Compound	Symmetry	System	Theory	Result
monoclinic Sc2V3O8	C2/m, No. 12	point defect F_O (next to 1 Sc and 2 V), site fraction 1/16	r²SCAN	spin polarisation near the Fermi level 99.60 %; net spin moment of the cell 11 μB; largest spin moment on one atom 1.563 μB
tetragonal La6SnSb	P4/mmm, No. 123	neutral point defect v_Sb, 32-atom simulation cell	HSE06	density of states within about 0.4 eV of the Fermi level 1.025 states/eV per atom